crystal; space group; system; functional; remark; result
hydroxylated α-cristobalite SiO2(101) (single silanols, 4.9 OH/nm²); -; "Cl atom (in Cl3HTa; bonded to Ta; Cl-Ta 2.25 Å) of the adsorbed product of the step O-TaCl4* + SiH4 → O-TaHCl3* + SiH3Cl (earlier: TaCl5 binds at O-H and loses Cl as HCl), surface coverage 0.61 nm⁻²"; PBEsol ΔSCF on r2SCAN+rVV10 geometries; "not checked against measurements; the product may have lower forms"; core-level Cl 2p3/2 binding-energy shift (relative to Cl bonded to Ta in gaseous TaCl5, the mean over its unlike such atoms) -0.31 eV
W; Im-3m; in compression along [111], other stresses relaxed; r²SCAN; past the first instability in r2SCAN; "strain energy (at 18% compressive strain) 1275.5 meV/atom; strain energy (at 20% compressive strain) 1693.8 meV/atom; strain energy (at 22% compressive strain) 2207.4 meV/atom; strain energy (at 24% compressive strain) 2844.6 meV/atom; strain energy (at 26% compressive strain) 3637.6 meV/atom; strain energy (at 28% compressive strain) 4617.6 meV/atom"
gaseous CClI2; -; name: chlorodiiodomethyl radical; ωB97M-V//ωB97X-D3(BJ); not checked against measurements; "vertical ionization energy 7.76 eV; vertical electron affinity 1.19 eV; adiabatic electron affinity 2.27 eV; anion vertical detachment energy 3.13 eV"
(0001)-oriented wurtzite-type AlN between W-terminated WN(0001) electrodes at zero bias; -; tFE = 8 cation layers, WN (NiAs type) strained to match the FE, single domain, abrupt metal/FE interfaces; HSE06 band edges on the r2SCAN+rVV10 line-up; this method missed its lab check; "electron barrier (interface that the polarization points away from) 2.43 eV; electron barrier (interface that the polarization points toward) 3.17 eV; hole barrier (interface that the polarization points away from) 3.26 eV; hole barrier (interface that the polarization points toward) 2.52 eV"